DFT results

compound  system  functional  ⁷³Ge quadrupolar coupling constant [MHz]  η  spin density integrated over the atom's Voronoi cell [electrons]  site-projected net spin of s character (PAW sphere) [electrons]  net p-electron spin within the atom's projector augmented-wave sphere [electrons]  d-projected spin magnetization within the atom's PAW sphere [electrons]
tetragonal germanium(IV) oxide  Fe_Ge center, charge -1, spin 5/2, about D2h symmetry, nucleus: Ge with 6 O at 1.83 to 1.92 Å, 3.44 Å from the atom with the most spin, mean of 4 alike  HSE06  27.0  0.62  0.003  0.001  0.002  0.001